First-principles data

β-Si₃N₄(0001), 4.4 Å slab by PET-MAD-S 1.6+D3(BJ) (machine-learned potential) → surface energy σ 3.3 J m-2 [experiment: Si3N4 (phase not stated): mean surface energy = 1.8 J/m² (clean powder)]